formula	system	theory	remark	result
free-standing (-101) slab of monoclinic (P21/c) ZrO$_2$ with 8 cation layers	ε$_{xx}$ = ε$_{yy}$ = -1.5%, clean slab	r²SCAN+rVV10	not checked against measurements	effective coordination number in cation layer 1 (counted from the surface, mean of both faces) 5.2; effective coordination number in cation layer 2 (counted from the surface, mean of both faces) 6.8; effective coordination number in cation layer 3 (counted from the surface, mean of both faces) 6.7; effective coordination number in cation layer 4 (counted from the surface, mean of both faces) 6.8
freestanding HfO$_2$ membrane with (111) faces and 2 cation layers, derived from the polar oIII polymorph (Pca2_1)	P along c, adsorption of 1 OH⁻ on the P+ surface and 1 H⁺ on the P− surface per 45 Å²	r²SCAN+rVV10	not checked against measurements	effective coordination number in cation layer 1 (counted from the polarization's positive face) 5.8; effective coordination number in cation layer 2 (counted from the polarization's positive face) 5.9
anatase TiO$_2$ (112) (bulk I41/amd, free-standing slab, 3 cation layers)	unpassivated	r²SCAN+rVV10	not checked against measurements	effective coordination number in cation layer 1 (counted from the surface, mean of both faces) 4.2; effective coordination number in cation layer 2 (counted from the surface, mean of both faces) 5.9
freestanding Hf$_{0.5}$Zr$_{0.5}$O$_2$ membrane with (010) faces and 6 cation layers, derived from the polar oIII polymorph (Pca2_1)	polarized along c, alternating planes of hafnium and zirconium, 1 oxygen per 27 Å² of each face exchanged one-to-one for NH	r²SCAN+rVV10	not checked against measurements; sensitive to the arrangement of H	effective coordination number in cation layer 1 (counted from the face with the higher vacuum level) 5.1; effective coordination number in cation layer 2 (counted from the face with the higher vacuum level) 6.1; effective coordination number in cation layer 3 (counted from the face with the higher vacuum level) 6.8; effective coordination number in cation layer 4 (counted from the face with the higher vacuum level) 6.8; effective coordination number in cation layer 5 (counted from the face with the higher vacuum level) 6.0; effective coordination number in cation layer 6 (counted from the face with the higher vacuum level) 5.0
isolated slab of 6 cation layers cut parallel to the (100) plane of β-Ga$_2$O$_3$ (space group C2/m)	indexed on a 12.2 × 3.0 × 5.8 Å cell, 2×1 cell, with 2 × (O replaced by NH) on each face per 35 Å² cell	r²SCAN+rVV10	not checked against measurements	effective coordination number in cation layer 1 (counted from the surface, mean of both faces) 4.5; effective coordination number in cation layer 2 (counted from the surface, mean of both faces) 4.9; effective coordination number in cation layer 3 (counted from the surface, mean of both faces) 4.9
a free-standing (100) film of 6 cation layers cut from θ (C2/m) Al2O3	indexed on a 11.8 × 2.9 × 5.6 Å cell, 2×1 cell, with 3 HF taken up on each face per 33 Å² cell	r²SCAN+rVV10	not checked against measurements	effective coordination number in cation layer 1 (counted from the surface, mean of both faces) 4.6; effective coordination number in cation layer 2 (counted from the surface, mean of both faces) 4.9; effective coordination number in cation layer 3 (counted from the surface, mean of both faces) 4.9
free-standing rock-salt (Fm-3m) MgO(210) slab with 26 cation layers	unpassivated	r²SCAN+rVV10	not checked against measurements	effective coordination number in cation layer 1 (counted from the surface, mean of both faces) 3.9; effective coordination number in cation layer 2 (counted from the surface, mean of both faces) 4.9; effective coordination number in cation layer 3 (counted from the surface, mean of both faces) 5.8; effective coordination number in cation layer 4 (counted from the surface, mean of both faces) 6.0; effective coordination number in cation layer 5 (counted from the surface, mean of both faces) 6.0; effective coordination number in cation layer 6 (counted from the surface, mean of both faces) 6.0
free-standing rock-salt (Fm-3m) AlN(110) slab with 9 cation layers	unpassivated	r²SCAN+rVV10	not checked against measurements	effective coordination number in cation layer 1 (counted from the surface, mean of both faces) 3.9; effective coordination number in cation layer 2 (counted from the surface, mean of both faces) 5.8; effective coordination number in cation layer 3 (counted from the surface, mean of both faces) 6.0; effective coordination number in cation layer 4 (counted from the surface, mean of both faces) 6.0; effective coordination number in cation layer 5 (counted from the surface, mean of both faces) 6.0
freestanding (10-10)-oriented film of wurtzite GaN (P63mc, 5 cation layers thick)	unpassivated	r²SCAN+rVV10	not checked against measurements	effective coordination number in cation layer 1 (counted from the surface, mean of both faces) 3.4; effective coordination number in cation layer 2 (counted from the surface, mean of both faces) 4.0; effective coordination number in cation layer 3 (counted from the surface, mean of both faces) 4.0
a free-standing (11-20) film of 10 cation layers cut from wurtzite (P63mc) ZnO	with 1 NH3 taken up on each face per 29 Å² cell	r²SCAN+rVV10	not checked against measurements	effective coordination number in cation layer 1 (counted from the surface, mean of both faces) 3.5; effective coordination number in cation layer 2 (counted from the surface, mean of both faces) 4.0; effective coordination number in cation layer 3 (counted from the surface, mean of both faces) 4.0; effective coordination number in cation layer 4 (counted from the surface, mean of both faces) 4.0; effective coordination number in cation layer 5 (counted from the surface, mean of both faces) 4.0
free-standing SnO$_2$ in the rutile structure (P42/mnm, (001) slab, thickness = 16 cation layers)	unpassivated	r²SCAN+rVV10	not checked against measurements	effective coordination number in cation layer 1 (counted from the surface, mean of both faces) 4.0; effective coordination number in cation layer 2 (counted from the surface, mean of both faces) 5.9; effective coordination number in cation layer 3 (counted from the surface, mean of both faces) 6.0; effective coordination number in cation layer 4 (counted from the surface, mean of both faces) 6.0; effective coordination number in cation layer 5 (counted from the surface, mean of both faces) 6.0; effective coordination number in cation layer 6 (counted from the surface, mean of both faces) 6.0